{"formula": "Sc3Co", "sg": "P63/mmc, hexagonal", "case": "constrained to the Sc3Sn lattice", "xc": "PBEsol+DMFT", "calculated band-gap energy [eV]": 0.00}
{"formula": "MoAl2", "sg": "Pmmn, orthorhombic", "case": "constrained to the TiAl2 lattice", "lab value": "unstrained MoAl2 (phase not stated): band gap = 0 eV (metallic, no gap)", "xc": "GGA-PBEsol", "calculated band-gap energy [eV]": 0.00}